First-principles data

Calculations on AgAlSe4Si (I-4) with r2SCAN+rVV10 shifted to the HSE06 gap yield a RI (long-wavelength limit) of 2.52, an ε_inf of 6.34, a RI at 589 nm of 2.68, a birefringence in the long-wavelength limit of 0.043, a double refraction for 589 nm light of 0.051 and an Abbe value of 12.
Calculations on Na4Sc3NpS8 (R-3m) with r2SCAN shifted to the HSE06 gap yield a RI (long-wavelength limit) of 2.47, an ε_inf of 6.08, a RI at 589 nm of 2.73, a birefringence in the long-wavelength limit of 0.400, a double refraction for 589 nm light of 0.613 and a direct optical absorption onset E_onset at 1 μm⁻¹ of 1.44 eV.
Calculations on C2H6Cd3I6N2O2 (Pnnm) with r2SCAN+rVV10 shifted to the HSE06 gap yield a RI (long-wavelength limit) of 2.01, an ε_inf of 4.05, a RI at 589 nm of 2.09, a birefringence in the long-wavelength limit of 0.007, a double refraction for 589 nm light of 0.008 and an Abbe value of 18.
With r2SCAN+rVV10 shifted to the HSE06 gap, we obtain for Ba3GeI2 (Fddd) a RI (long-wavelength limit) of 2.97, an ε_inf of 8.84, a RI at 589 nm of 2.49, a birefringence in the long-wavelength limit of 0.078, a double refraction for 589 nm light of 0.347 and a direct optical absorption onset E_onset at 1 μm⁻¹ of 0.71 eV.
Calculations on Cs2SnAs2Se9 (P21) with r2SCAN+rVV10 shifted to the HSE06 gap yield a RI (long-wavelength limit) of 2.60, an ε_inf of 6.73, a RI at 589 nm of 2.97, a birefringence in the long-wavelength limit of 0.324, a double refraction for 589 nm light of 0.439 and a direct optical absorption onset E_onset at 1 μm⁻¹ of 1.75 eV.
Calculations on Cl2CuN4S4 (Pnma) with r2SCAN+rVV10 shifted to the HSE06 gap yield a RI (long-wavelength limit) of 2.15, an ε_inf of 4.63, a RI at 589 nm of 2.27, a birefringence in the long-wavelength limit of 0.276, a double refraction for 589 nm light of 0.371 and an Abbe value of 11.
With r2SCAN shifted to the HSE06 gap, we obtain for CuRhSe4Sn (Imma) a RI (long-wavelength limit) of 3.60, an ε_inf of 13.0, a RI at 589 nm of 4.27, a birefringence in the long-wavelength limit of 0.054, a double refraction for 589 nm light of 0.583 and a direct optical absorption onset E_onset at 1 μm⁻¹ of 1.09 eV.
With r2SCAN shifted to the HSE06 gap, we obtain for O6ScY3 (Cmc21) a RI (long-wavelength limit) of 1.95, an ε_inf of 3.80, a RI at 589 nm of 1.98, a birefringence in the long-wavelength limit of 0.043, a double refraction for 589 nm light of 0.047 and an Abbe value of 43.
With r2SCAN shifted to the HSE06 gap, we obtain for F6GeRa (R-3) a RI (long-wavelength limit) of 1.50, an ε_inf of 2.25, a RI at 589 nm of 1.51, a birefringence in the long-wavelength limit of 0.016, a double refraction for 589 nm light of 0.016 and an Abbe value of 110.
Calculations on Cl8NaRbY2 (P2/m) with r2SCAN+rVV10 shifted to the HSE06 gap yield a RI (long-wavelength limit) of 1.67, an ε_inf of 2.78, a RI at 589 nm of 1.69, a birefringence in the long-wavelength limit of 0.069, a double refraction for 589 nm light of 0.076 and an Abbe value of 40.
With r2SCAN shifted to the HSE06 gap + spin-orbit coupling, we obtain for Bi2F8Sr (C2/m) a RI (long-wavelength limit) of 1.77, an ε_inf of 3.13, a RI at 589 nm of 1.80, a birefringence in the long-wavelength limit of 0.036, a double refraction for 589 nm light of 0.034 and an Abbe value of 34.
Calculations on AlMoO6V (P42nm) with r2SCAN+U shifted to the HSE06 gap yield a RI (long-wavelength limit) of 2.56, an ε_inf of 6.57, a RI at 589 nm of 2.81, a birefringence in the long-wavelength limit of 0.004, a double refraction for 589 nm light of 0.036 and a direct optical absorption onset E_onset at 1 μm⁻¹ of 1.82 eV.
With r2SCAN shifted to the HSE06 gap, we obtain for NiSiSe (Pca21) a RI (long-wavelength limit) of 4.73, an ε_inf of 22.4, a RI at 589 nm of 5.60, a birefringence in the long-wavelength limit of 0.059, a double refraction for 589 nm light of 0.634 and a direct optical absorption onset E_onset at 1 μm⁻¹ of 0.95 eV.
With r2SCAN+rVV10 shifted to the HSE06 gap, we obtain for C11H12N2O3S (P-1) a RI (long-wavelength limit) of 1.79, an ε_inf of 3.20, a RI at 589 nm of 1.84, a birefringence in the long-wavelength limit of 0.358, a double refraction for 589 nm light of 0.407 and an Abbe value of 21.
Calculations on H2SZr (R3m) with r2SCAN shifted to the HSE06 gap yield a RI (long-wavelength limit) of 3.78, an ε_inf of 14.3, a RI at 589 nm of 3.01, a birefringence in the long-wavelength limit of 1.006, a double refraction for 589 nm light of 0.668 and a direct optical absorption onset E_onset at 1 μm⁻¹ of 0.96 eV.
With r2SCAN shifted to the HSE06 gap, we obtain for Li2Pb3PuS6 (C2/m) a RI (long-wavelength limit) of 2.88, an ε_inf of 8.32, a RI at 589 nm of 3.02, a birefringence in the long-wavelength limit of 0.159, a double refraction for 589 nm light of 0.196 and a direct optical absorption onset E_onset at 1 μm⁻¹ of 1.44 eV.
Calculations on Sr3CoTi2O9 (P-3m1) with r2SCAN+U shifted to the HSE06 gap yield a RI (long-wavelength limit) of 2.45, an ε_inf of 5.99, a RI at 589 nm of 2.69, a birefringence in the long-wavelength limit of 0.003, a double refraction for 589 nm light of 0.016 and a direct optical absorption onset E_onset at 1 μm⁻¹ of 2.58 eV.
With r2SCAN shifted to the HSE06 gap, we obtain for K2Ac2RhO7 (R-3c) a RI (long-wavelength limit) of 2.59, an ε_inf of 6.72, a RI at 589 nm of 2.73, a birefringence in the long-wavelength limit of 0.175, a double refraction for 589 nm light of 0.644 and a direct optical absorption onset E_onset at 1 μm⁻¹ of 1.30 eV.
Calculations on C7H10CuO10 (P-1) with r2SCAN+rVV10 shifted to the HSE06 gap yield a RI (long-wavelength limit) of 1.66, an ε_inf of 2.77, a RI at 589 nm of 1.69, a birefringence in the long-wavelength limit of 0.345, a double refraction for 589 nm light of 0.371 and an Abbe value of 40.
With r2SCAN+rVV10 shifted to the HSE06 gap, we obtain for K5AsS4Br2 (Amm2) a RI (long-wavelength limit) of 1.78, an ε_inf of 3.18, a RI at 589 nm of 1.83, a birefringence in the long-wavelength limit of 0.005, a double refraction for 589 nm light of 0.004 and an Abbe value of 23.
With r2SCAN+U shifted to the HSE06 gap, we obtain for FMn2O3 (Cmcm) a RI (long-wavelength limit) of 2.62, an ε_inf of 6.85, a RI at 589 nm of 3.25, a birefringence in the long-wavelength limit of 0.154, a double refraction for 589 nm light of 0.307 and a direct optical absorption onset E_onset at 1 μm⁻¹ of 2.02 eV.
With r2SCAN shifted to the HSE06 gap, we obtain for BClDy4O7 (P21/c) a RI (long-wavelength limit) of 1.87, an ε_inf of 3.50, a RI at 589 nm of 1.90, a birefringence in the long-wavelength limit of 0.046, a double refraction for 589 nm light of 0.049 and an Abbe value of 53.
With r2SCAN shifted to the HSE06 gap + spin-orbit coupling, we obtain for RaAtF (P4/nmm) a RI (long-wavelength limit) of 2.03, an ε_inf of 4.14, a RI at 589 nm of 2.11, a birefringence in the long-wavelength limit of 0.011, a double refraction for 589 nm light of 0.014 and an Abbe value of 17.
Calculations on C4H8F2O6Pb2S2 (C2/c) with r2SCAN shifted to the HSE06 gap + spin-orbit coupling yield a RI (long-wavelength limit) of 1.76, an ε_inf of 3.10, a RI at 589 nm of 1.79, a birefringence in the long-wavelength limit of 0.012, a double refraction for 589 nm light of 0.012 and an Abbe value of 40.
Calculations on FrKS (P4/nmm) with r2SCAN+rVV10 shifted to the HSE06 gap yield a RI (long-wavelength limit) of 1.94, an ε_inf of 3.75, a RI at 589 nm of 2.02, a birefringence in the long-wavelength limit of 0.050, a double refraction for 589 nm light of 0.059 and an Abbe value of 14.
Calculations on F3K3Mo2O6 (P63/mmc) with r2SCAN shifted to the HSE06 gap yield a RI (long-wavelength limit) of 1.77, an ε_inf of 3.12, a RI at 589 nm of 1.80, a birefringence in the long-wavelength limit of 0.227, a double refraction for 589 nm light of 0.252 and an Abbe value of 32.
With r2SCAN+rVV10 shifted to the HSE06 gap, we obtain for Se4SnTe (C2/m) a RI (long-wavelength limit) of 3.90, an ε_inf of 15.2, a RI at 589 nm of 4.04, a birefringence in the long-wavelength limit of 0.437, a double refraction for 589 nm light of 0.193 and a direct optical absorption onset E_onset at 1 μm⁻¹ of 1.34 eV.
With r2SCAN shifted to the HSE06 gap, we obtain for B2F2O3Pb (P31m) a RI (long-wavelength limit) of 1.79, an ε_inf of 3.21, a RI at 589 nm of 1.81, a birefringence in the long-wavelength limit of 0.020, a double refraction for 589 nm light of 0.022 and an Abbe value of 52.
Calculations on Ba3O6W (C2/m) with r2SCAN shifted to the HSE06 gap yield a RI (long-wavelength limit) of 2.04, an ε_inf of 4.15, a RI at 589 nm of 2.09, a birefringence in the long-wavelength limit of 0.025, a double refraction for 589 nm light of 0.030 and an Abbe value of 27.
With r2SCAN+rVV10 shifted to the HSE06 gap, we obtain for LaRb4Te8U3 (R-3m) a RI (long-wavelength limit) of 2.62, an ε_inf of 6.86, a RI at 589 nm of 2.26, a birefringence in the long-wavelength limit of 0.473, a double refraction for 589 nm light of 0.184 and a direct optical absorption onset E_onset at 1 μm⁻¹ of 1.05 eV.
With r2SCAN+U shifted to the HSE06 gap, we obtain for Fe2O7P2 (C2/m) a RI (long-wavelength limit) of 1.73, an ε_inf of 2.98, a RI at 589 nm of 1.74, a birefringence in the long-wavelength limit of 0.025, a double refraction for 589 nm light of 0.028 and an Abbe value of 57.
With r2SCAN+rVV10 shifted to the HSE06 gap, we obtain for InRb2ScTe4 (I-42m) a RI (long-wavelength limit) of 2.46, an ε_inf of 6.07, a RI at 589 nm of 2.71, a birefringence in the long-wavelength limit of 0.240, a double refraction for 589 nm light of 0.344 and an Abbe value of 6.6.